Calculated properties

## Co2FeRuS5 in No. 82
r2SCAN+rVV10 results
energy of formation: -0.50 eV/atom

## V3Se5 in P-1
r2SCAN+rVV10 results
energy of formation: -0.96 eV/atom

## Y5N4 in No. 87
r2SCAN results
energy of formation: -1.71 eV/atom

## Mn2PdBi2 in Imm2
r2SCAN+rVV10 results
energy of formation: -0.11 eV/atom

## V3Mn3Ga2 in No. 224
r2SCAN results
energy of formation: -0.30 eV/atom

## PtGe3 in No. 11, nonmagnetic calculation
r2SCAN results
energy of formation: -0.11 eV/atom

## Rh2SiSe5 in R-3m
r2SCAN+rVV10 results
energy of formation: -0.36 eV/atom

## Ba3Fe2Sc2Nb2As2N6S in No. 139
r2SCAN results
energy of formation: -1.24 eV/atom

## LiHgPb2 in No. 51
r2SCAN results
energy of formation: -0.17 eV/atom

## Sc2ZrFe3Ge3 in Pnma
r2SCAN results
energy of formation: -0.59 eV/atom

## BaSr2MoSe6 in No. 1
r2SCAN results
energy of formation: -1.60 eV/atom

## NbFeB2 in No. 62
r2SCAN results
energy of formation: -0.43 eV/atom

## CrRhSn2 in No. 123
r2SCAN results
energy of formation: -0.06 eV/atom

## HSQ in No. 150
r2SCAN results
energy of formation: -1.92 eV/atom

## Sc3O5 in No. 1
r2SCAN results
energy of formation: -3.53 eV/atom

## Y3CuO5 in No. 55
r2SCAN results
energy of formation: -3.19 eV/atom